| formula | space group | functional | remark | net moment [μB/atom] |
|---|---|---|---|---|
| Li₅AsO | C2/c | r²SCAN+rVV10 | - | 0.0 |
| LaRuSiO₅ | P-1 | HSE | - | 0.0 |
| Be₇C₂N₂ | R3m | r²SCAN | - | 0.0 |
| Ta₂Bi₂O | I4/mmm | r²SCAN+rVV10 | - | 0.0 |
| Bi₂Mg₉Te₆ | I2₁3 | r²SCAN+rVV10 | - | 0.0 |
| ScRuSn₂ | Cmcm | r²SCAN | - | 0.0 |
| orthorhombic lanthanum rhodium oxide | - | r²SCAN+rVV10 | - | 0.0 |
| Sc₂MnCo₃ | P6₃/mmc | rev-vdW-DF2 | the magnetic order is undecided | 0.3 |